Calculated properties

ZrTiAg (100) (I4mm), slab thickness = 9.3 Å | LDA (remark: doubtful: it includes the strain energy of another functional's geometry) | surface energy: 2.05 J/m2
RuNiCu (010) (Imm2), slab thickness = 3.6 Å | PBEsol | density of states within about 0.2 eV of the Fermi level: 1.351 states/eV per atom | spin polarisation near the Fermi level: -27.81 % | largest spin moment on one atom: 0.631 μB
CoPd (101̄1) (R3̄m), slab thickness = 9.1 Å | HSE06 (remark: doubtful: the cells may be in different spin or electronic states, so their differences needn't come from the stated change) | density of states within about 0.2 eV of the Fermi level: 0.254 states/eV per atom | spin polarisation near the Fermi level: -10.70 % | largest spin moment on one atom: 2.294 μB
NaLiZnO₂ (C2/m) | r2SCAN | mean electron effective mass: 0.39 m_e
Hg₂ZnS₃ (100) (Cmc2₁), slab thickness = 18.1 Å | PBEsol | electron affinity: 4.90 eV
VMn₃Te₈, neutral vanadium on the manganese site in a sheet, 36-atom cell, chemical potentials of the pure elements | HSE06 (remark: doubtful: it includes the strain energy of another functional's geometry) | formation energy: -0.67 eV
Sc₅Sb₄Se (001) (Immm), slab thickness = 10.1 Å | PET-OMat-S (machine-learned potential) | surface energy: 1.00 J/m2
Ca₃Pt₂In₃ (P31m) | r2SCAN | density of states within about 0.4 eV of the Fermi level: 0.520 states/eV per atom